Computed values

optB86b-vdW run on bilayer of BiTeCl (Cl-Bi-Te from the bottom) on BiTeCl (Te-Bi-Cl from the bottom) sliding from AbC AbC to AbC BcA stacking, stacking listed bottom to top, anions in uppercase (remark: not checked against measurements) finished: in-plane lattice parameter a constrained to the monolayer value = 4.236 Å
DFT-LDA run on bilayer of GaSe-type GaInS2 (S-In-Ga-S from the bottom) on SnS2 sliding from AbC AccA to AbC BaaB stacking, stacking listed bottom to top, anions in uppercase, layers strained to a common in-plane lattice constant (remark: not checked against measurements) finished: lattice parameter a = 3.640 Å, change in the electrostatic potential step (top vacuum minus bottom vacuum) = -64.6 mV, reversible 2D polarisation P⊥ (half the absolute change in perpendicular dipole moment per unit area) = 0.286 pC/m, sliding energy barrier per cell from AbC AccA stacking = 21.85 meV per unit cell, areal sliding barrier from AbC AccA stacking = 1.904 meV Å⁻², sliding energy barrier per cell from AbC BaaB stacking = 10.57 meV per unit cell